According to RPBE on rescaled r²SCAN geometries, one boron atom captured by a single vacancy in Ta (tantalum) (space group P42/mnm, No. 136) (energetically preferred inequivalent Ta site, equilibrium vacancies, partial pressures of B2H6 and H2 both 1 bar, compound formation excluded) (remark: not checked against measurements) has a log₁₀ solubility of B (B/host atomic ratio) at 100 °C of -6.8.
According to r2SCAN, tetragonal (P42/nmc) Hf0.5Zr0.5O2 with Tm on 12.5% of the cation sites and compensating vacancies on 3.12% of the O sites (stress-free, one quasi-random Hf14Zr14Tm4O62 cell) (remark: not checked against measurements; 4f levels left out) has a calculated energy gap (counting any defect levels) of 4.47 eV.
At the RPBE//r²SCAN+rVV10 level, the reaction 1/2 Cl2(g) → Cl(surface) on 4H polytype SiC(11-20), adsorbed Cl coverage 7.5 nm⁻² on the initially clean surface (A = 1.07 nm² per surface cell) (remark: r2SCAN+rVV10 missed its lab check on metals) shows a mean energy of reaction for building up this coverage from zero of -1.69 eV and a coverage-averaged reaction energy, 3.7 nm⁻² → this coverage of -1.57 eV.
At the r2SCAN level, an O atom (bonded to 1 Ga and 2 Zn; 2.17 Å from the defect) at an O vacancy holding one H (charge +1; as H on metal; the missing O was bonded to 2 Ga and 1 Zn; nearest metals Ga at 2.1 Å, Zn at 2.4 Å, Ga at 2.5 Å, Ga at 2.6 Å and Zn at 3.2 Å) in a-GaZnO (Ga:Zn = 2:1) (remark: such values missed their lab check; a learned potential made the glass) shows a ¹⁷O quadrupolar coupling constant C_Q of 6.08 MHz and a η_Q of 0.77.
According to transition-state theory on ωB97M-V//r²SCAN+rVV10, the reaction PH3(g) + CH3* → PH2* + CH4(g) (exchange with a surface group; the molecule's H atom bonds to the surface group's C atom, and the rest of the molecule stays on the surface) at a surface Ga atom at the trench's edge on otherwise bare β2(2×4)-reconstructed GaAs(001) surface (adjacent As-H group, surface supercell of 2.55 nm²) (remark: not checked against measurements) has a log10 r (r in s⁻¹ per free site), from the gas phase at 1 Torr and 400 °C of -4.3, a log10 r (r in s⁻¹ per free site), from the gas phase at 1 Torr and 550 °C of -3.1, a log10 r (r in s⁻¹ per free site), from the gas phase at 1 Torr and 700 °C of -2.3, a base-10 logarithm of the rate constant (s⁻¹) at 400 °C, with the adsorbed state as the initial state of 0.9, a base-10 logarithm of the rate constant (s⁻¹) at 550 °C, with the adsorbed state as the initial state of 2.9 and a base-10 logarithm of the rate constant (s⁻¹) at 700 °C, with the adsorbed state as the initial state of 4.4.
According to HSE06, rhodium on the aluminum site in α-alumina (space group R-3c, No. 167) (charge -2, spin 1, about C3 symmetry, nucleus: Rh with 6 O at 2.13 to 2.27 Å, part of the defect and with the most spin) has a Voronoi spin population of the atom of 1.630 electrons, a l = 0 projected spin population in the atom's PAW sphere of 0.002 electrons, a p-orbital spin population in the atom's PAW sphere of 0.004 electrons, an atomic d spin population ρ_d (PAW sphere) of 1.608 electrons and a f component of the site's PAW-sphere spin magnetisation of 0.001 electrons.
At the transition-state theory on rev-vdW-DF2 with r²SCAN+rVV10's prefactor level, a lone Fe ad-atom directly on MgO(100), with no layer in between (remark: the same calculation in r2SCAN+rVV10 missed its lab check on barriers) shows an adatom hop rate per path along the easy diffusion direction at 25 °C of 1.1 s⁻¹, an adatom hop rate per path along the easy diffusion direction at 100 °C of 330 s⁻¹, an adatom hop rate per path along the easy diffusion direction at 250 °C of 210000 s⁻¹ and an adatom hop rate per path along the easy diffusion direction at 400 °C of 7.4e+06 s⁻¹.
According to r²SCAN+rVV10//rev-vdW-DF2, cyclo[C(CCH2)CHCHCHCH] adsorbed on Co/Si-terminated CoSi2(110) (remark: the same calculation in rev-vdW-DF2 missed its lab check on binding energies) has an adsorption Gibbs free energy ΔG_ads(T, p) at T = 200 °C and p = 10 Pa, harmonic approximation of -1.85 eV, an adsorption Gibbs free energy ΔG_ads(T, p) at T = 300 °C and p = 10 Pa, harmonic approximation of -1.52 eV and an adsorption Gibbs free energy ΔG_ads(T, p) at T = 400 °C and p = 10 Pa, harmonic approximation of -1.20 eV.
According to ωB97X-D3(BJ), the product complex of the gas-phase reaction Ta(N(CH3)2)5 + SiH3OH → Ta(N(CH3)2)4(OSiH3) + HN(CH3)2 (singlet; second reactant: a molecular model of a lone silanol, in its smallest model; surface modeled: silica) has a S − S(separated reactants) at 298 K and 1 bar of -188.9 J/(mol K) and a Hirshfeld charge of the first reactant fragment of 0.19 e.
At the rev-vdW-DF2 level, the band of the bend of GeH bonded to three Ge (4 modes per cell) beside the reacting site before the step H2S(g) → SH* + H* (at two bonded surface atoms (bare Ge and bare Ge)) on otherwise H-passivated (110) surface of Ge (A_cell = 1.4 nm²) shows an intensity-weighted centroid of the harmonic frequencies of 542 1/cm.
At the HSE06 level, a nitrogen vacancy adjacent to phosphorus on the nitrogen site in α-gallium nitride (total magnetization (μB): 1 for q = +2, 0 for q = +1) (remark: one charge is never the lowest (negative U); such values missed their lab check) shows a PL band width W(0 K) for electron capture by the +2 state of 0.41 eV.
At the HISS level, an N dangling bond backed by three Ga, with the N replaced by O, near the HfO2/GaN(0001) interface (at a depth of 1.3 Å in GaN, measured from interface 2 between its N face (000-1) and HfO2) (remark: one site in one model; shallow levels aren't counted) shows a thermodynamically stable charge state for all Fermi levels in the GaN gap of 0.00 e.
At the HSE06 ΔSCF on r²SCAN+rVV10 geometries level, a C atom (bonded to 3 H and Al; C-Al 1.97 Å) of intact adsorbed AlMe3 on α-quartz SiO2(10-10) surface with vicinal silanols at 7.6 per square nanometre (at a coverage of 0.76/nm²) (remark: not checked against measurements) shows a C 1s core-level shift (CLS) referenced to C coordinated by 3 H and Al in the free AlMe3 molecule of -1.14 eV.
At the HSE06 level, interstitial H near the interface of GeO2 on Ge(111) (5.8 Å into the amorphous GeO2 from interface 1, bonded to 1 O at charge +1, bonded to 1 O at charge -1, Fermi level at the VBM of Ge, against H2 molecules) (remark: one site in one model; includes a wider rearrangement of the stack; its depth differs with its charge; not checked against measurements) shows an E_f (q = +1) of -0.10 eV.
According to r²SCAN on r²SCAN+rVV10 geometries, a C atom (in CH3; bonded to 3 H, and to Pd of the surface; one of 2 alike) of reacted InMe3 (split into CH3In (on Pd) and 2 × CH3 (on Pd)) on clean Pd(111) (at a coverage of 0.95/nm²) (remark: other products may be lower) has a ground-state partial charge on C from Bader analysis of -0.12 e, a Bader atomic charge q(C) in the core-hole final state, hole charge counted of -1.09 e, a number of electrons gained by the adsorbate on core-hole formation from Bader analysis, which overestimates the charge transfer of 0.82 and a range of initial-state C 1s core-level shifts among like atoms (max − min) of 0.06 eV.
According to r²SCAN+rVV10, layered hexagonal (held flat) Al0.75Sc0.25N with O on 6.25% of the anion sites and compensating vacancies on 2.08% of the cation sites (clamped to the wurtzite phase's (0001) plane at +2% biaxial strain, one quasi-random Al35Sc12N45O3 cell) has an average Bader charge per Al atom of 2.52 e, an average Bader charge per Sc atom of 1.88 e, an average Bader charge per N atom of -2.35 e and an average Bader charge per O atom of -1.62 e.
At the DD-PBE0 on HSE06 geometries level, an oxygen vacancy adjacent to gallium on the titanium site in rutile (titanium dioxide) (charge +2, spin 1/2, about C1 symmetry, nucleus: Ti with 6 O at 1.90 to 2.01 Å, 4.44 Å from the atom with the most spin) shows an isotropic HFCC of titanium-47 of -0.75 MHz, a ⁴⁷Ti anisotropic hyperfine coupling b (A∥ = a + 2b) of -0.17 MHz, an e²qQ/h of ⁴⁷Ti of -14.9 MHz and a Voronoi spin population of the atom of 0.001 electrons.
At the RPBE on r²SCAN geometries level, K on Mo's site in amorphous Mo2C (mean over sites) (remark: not checked against measurements; a learned potential made the glass) shows a substitutional defect formation energy (bulk K and bulk Mo reservoirs) of 5.40 eV.
At the r2SCAN level, an interstitial hydrogen atom adjacent to silver on a lattice site in diamond cubic silicon (space group Fd-3m, No. 227) (minimum-energy configuration at every charge state) (remark: the spin is unsure) shows a P_min (q = 0), lowest principal value of the elastic dipole tensor P_ij (P > 0 for expansion) of 6.3 eV, a median of the three elastic dipole tensor eigenvalues for the defect with charge 0 (positive when the crystal tends to expand) of 6.3 eV and a highest principal component of the elastic dipole tensor, P_max (charge state 0, positive for expansion of the host) of 12.3 eV.
At the LAK on r²SCAN geometries level, 4H-SiC (P63mc) with S on 2.78% of the Si sites (1.3×10²¹ cm⁻³) (periodic array of neutral dopants, site beside 4 C (hexagonal), at the undoped r2SCAN lattice, site symmetry m, no spin-orbit coupling) (remark: not checked against measurements; another form is close in energy, and other methods may prefer it) shows a doped-to-undoped conduction band velocity ratio at the filling level for one electron per dopant, corrected for supercell band folding of 0.98, an unfolded CB spectral weight at E_F assuming 1 e⁻ per dopant of 75 %, a fraction of conduction-band weight on sulfur at the level one electron per dopant would fill to of 3.7 % and a CB weight on replaced host atom (undoped, at E_F for n = N_dopant) of 1.9 %.
At the r²SCAN+rVV10 level, a single Nb adatom on TiN(111), with a full layer of O in the places of the next N (remark: an idealized termination) shows a closest O separation at the energetically most favourable adsorption site of 2.00 Å, an adatom height at the lowest-energy site, relative to the outermost atom of the clean surface of 1.01 Å, a Bader charge q in the most favorable site of 1.42 e and a Hirshfeld spin moment (absolute value) of the adsorbed atom at its global-minimum adsorption site of 0.00 μ_B.
At the HSE06 level, an interstitial lithium atom adjacent to iron on the gallium site in beta-gallium oxide (charge +1, spin 5/2, on the Ga site with 6 O at a mean 2.00 Å, about C1 symmetry, nucleus: Ga with 4 O at 1.83 to 1.86 Å, 3.3 Å from the atom with the most spin) shows a ⁶⁹Ga nuclear quadrupole coupling eQV_zz/h of 13.3 MHz, a quadrupolar asymmetry parameter η_Q of 0.71, a Voronoi spin population of the atom of 0.006 electrons, a l = 0 projected spin population in the atom's PAW sphere of 0.002 electrons, a p-orbital spin population in the atom's PAW sphere of 0.003 electrons and an atomic d spin population ρ_d (PAW sphere) of 0.002 electrons.
According to HSE06, a vacancy of Se next to interstitial H in zinc-blende ZnSe (space group F-43m) (in its lowest form at each charge) (remark: not checked against measurements) has a lowest eigenvalue of the elastic dipole tensor in charge state -1, with the Fermi level at the VBM (positive for lattice expansion) of -9.2 eV, an elastic dipole tensor, middle principal component, q = -1, E_F at VBM, positive if the defect expands the lattice of -8.6 eV and a highest principal component of the elastic dipole tensor, P_max (charge state -1, Fermi level at the valence band maximum, positive for expansion of the host) of -1.9 eV.
At the r²SCAN+rVV10//rev-vdW-DF2 level, the reaction MoI4* + SiI3* → MoI3* + SiI4* on Mo/Si-terminated tetragonal MoSi2(110) (remark: the same calculation in rev-vdW-DF2 missed its lab check; close to its periodic image, so may depend on the cell's size; no saddle was found on the path; the top lies below the separated reactants or products) shows an E_a along the proposed path (from separately adsorbed reactants) of 1.01 eV.